Simulation summary

1. WO₃ (amorphous), reaction W-O + NH3 → W-NH2 + H-O of one molecule with one W-O bond, at one 1.7 Å bond picked as typical, with the attacked W bonded to 5 O, and the leaving O to 1 W: r2SCAN on r2SCAN+rVV10 geometries (remark: not checked against measurements; a learned potential made the glass; its cells are open ones, with large voids; the search is unsure in glasses with a metal) energy of the molecule beside the bond before it reacts (relative to the free gas and the empty glass) -1.10 eV
2. hydrogenated amorphous silicon carbide (SiC:H) with 42% H (modelled as Si40C44H60), reaction Si-Si + H2S → Si-SH + H-Si of one molecule with one Si-Si bond, at one 2.4 Å bond picked for a low transition state, with the attacked Si bonded to 3 C and 1 Si, and the leaving Si to 3 C and 1 Si at angles of 96°, 101° and 118° to the bond: r2SCAN on r2SCAN+rVV10 geometries (remark: not checked against measurements; the glass is a bond-switching model) energy of the molecule beside the bond before it reacts (relative to the free gas and the empty glass) 0.05 eV
3. amorphous Si₂₈B₆P₄O₇₅ (BPSG, 3 B : 2 P : 14 Si), reaction P-O + H2S → P-SH + H-O of one molecule with one P-O bond, at one 1.59 Å bond picked as typical, with the attacked P bonded to 4 O, and the leaving O to 1 P and 1 Si at an angle of 129° to the bond: rev-vdW-DF2 on r2SCAN+rVV10 geometries (remark: not checked against measurements; the glass is a bond-switching model) energy of the molecule beside the bond before it reacts (relative to the free gas and the empty glass) 0.48 eV
4. porous organosilica glass (SiCOH) with Me/Si = 2/3 (simulation cell: Si₂₇C₁₈O₄₅H₅₄), reaction Si-O + H2S → Si-SH + H-O of one molecule with one Si-O bond, at one 1.62 Å bond picked as typical, with the attacked Si bonded to 3 O and 1 C, and the leaving O to 2 Si at an angle of 141° to the bond: PBE0-D3(BJ) on r2SCAN+rVV10 geometries (remark: not checked against measurements; the glass is a bond-switching model) energy of the molecule beside the bond before it reacts (relative to the free gas and the empty glass) -0.32 eV
5. ZnSnO₃ (amorphous), reaction Zn-O + H2O → Zn-OH + H-O of one molecule with one Zn-O bond, at one 1.99 Å bond picked as typical, with the attacked Zn bonded to 4 O, and the leaving O to 4 Zn at angles of 90°, 109° and 113° to the bond: r2SCAN+rVV10 (remark: not checked against measurements; a learned potential made the glass; other bonds change too; the search is unsure in glasses with a metal; the energy may include a settling of the glass) energy of the molecule beside the bond before it reacts (relative to the free gas and the empty glass) -0.38 eV
6. As₂Se₃ (amorphous), reaction Se-Se + HCl → Se-Cl + H-Se of one molecule with one Se-Se bond, at one 2.35 Å bond picked as typical, with the attacked Se bonded to 1 Se and 1 As, and the leaving Se to 1 Se and 1 As at an angle of 103° to the bond: r2SCAN+rVV10 (remark: not checked against measurements; a learned potential made the glass) energy of the molecule beside the bond before it reacts (relative to the free gas and the empty glass) -0.18 eV
7. GeSe₂ (amorphous), reaction Ge-Se + H2O → Ge-OH + H-Se of one molecule with one Ge-Se bond, at one 2.4 Å bond picked as typical, with the attacked Ge bonded to 4 Se, and the leaving Se to 2 Ge at an angle of 101° to the bond: rev-vdW-DF2 on r2SCAN+rVV10 geometries (remark: not checked against measurements; a learned potential made the glass) energy of the molecule beside the bond before it reacts (relative to the free gas and the empty glass) -0.37 eV
8. amorphous GeSe, reaction Ge-Se + HF → Ge-F + H-Se of one molecule with one Ge-Se bond, at one 2.4 Å bond picked for a low product, with the attacked Ge bonded to 4 Se, and the leaving Se to 2 Ge at an angle of 94° to the bond: r2SCAN+rVV10 (remark: not checked against measurements; a learned potential made the glass) energy of the molecule beside the bond before it reacts (relative to the free gas and the empty glass) -0.20 eV
9. Zr₂Al₂O₇ (amorphous), reaction Zr-O + H2 → Zr-H + H-O of one molecule with one Zr-O bond, at one 2.17 Å bond picked as typical, with the attacked Zr bonded to 7 O, and the leaving O to 1 Al and 2 Zr at angles of 97° and 107° to the bond: r2SCAN on r2SCAN+rVV10 geometries (remark: not checked against measurements; a learned potential made the glass; the search is unsure in glasses with a metal) energy of the molecule beside the bond before it reacts (relative to the free gas and the empty glass) 0.66 eV
10. P-doped amorphous SiO2 (PSG) with eight Si atoms for every P atom (simulation cell Si₃₂P₄O₇₄), reaction P-O + CH3OH → P-OCH3 + H-O of one molecule with one P-O bond, at one 1.58 Å bond picked as typical, with the attacked P bonded to 4 O, and the leaving O to 2 P at an angle of 132° to the bond: r2SCAN+rVV10 (remark: not checked against measurements; the glass is a bond-switching model) energy of the molecule beside the bond before it reacts (relative to the free gas and the empty glass) -0.38 eV
11. regular-density glassy SiO₂ (structure created by bond switching), reaction Si-O + HBr → Si-Br + H-O of one molecule with one Si-O bond, at one 1.61 Å bond picked as typical, with the attacked Si bonded to 4 O, and the leaving O to 2 Si at an angle of 146° to the bond: PBE0-D3(BJ) on r2SCAN+rVV10 geometries (remark: not checked against measurements; the glass is a bond-switching model) energy of the molecule beside the bond before it reacts (relative to the free gas and the empty glass) 1.09 eV